- gas-phase reaction Ge(NH2)2(NMe2)2 → Ge(NH2)2(NMe2) + NMe2: a collision-limit estimate on CCSD(T)//PBE0-D3(BJ) (remark: not checked against measurements) log10 of an upper bound on the high-pressure rate constant in s⁻¹ (200 °C) -14.7, log10 of an upper bound on the high-pressure rate constant in s⁻¹ (300 °C) -8.5, log10 of an upper bound on the high-pressure rate constant in s⁻¹ (400 °C) -4.2
- gas-phase reaction InMe2(OMe) → InMe2 + OMe: a collision-limit estimate on ωB97M-V//PBE0-D3(BJ) (remark: not checked against measurements) log10 of an upper bound on the high-pressure rate constant in s⁻¹ (200 °C) -17.4, log10 of an upper bound on the high-pressure rate constant in s⁻¹ (300 °C) -11.1, log10 of an upper bound on the high-pressure rate constant in s⁻¹ (400 °C) -6.7